DFT results

Q: What does r2SCAN+rVV10 give for the band of the scissor of SiH2 bonded to C and Si (mixed with the antisymmetric deformation of SiH3 bonded to Si; one mode per cell) at the reacting site after the step Si2H6(g) → Si2H5* + H* (at the two atoms of one dimer (bare Si and bare C)) on clean Si(001)-2×1 (2.4 nm² cell) (remark: the product may have lower forms)?
A: The harmonic frequency is 903 cm^-1 and the harmonic band position after H → D exchange is 645 cm^-1.

Task: estimate the GGA-PBEsol result for the band of the bend of OH bonded to Si (the highest in wavenumber of 3 such; one mode per cell) at the reacting site before the step Hf-O-H* + HfCl4 → Hf-O-HfCl3* + HCl (earlier: HfCl4 binds at O-H and loses Cl as HCl, then H2O replaces the grafted group's Cl with OH, releasing HCl (three times)) on α-cristobalite SiO2(101) slab bearing 4.9 single silanols (≡Si-OH) per square nanometer of surface (cell area 1.6 nm²) (remark: such values missed their lab check in r2SCAN+rVV10).
Answer: harmonic frequency 1108 cm^-1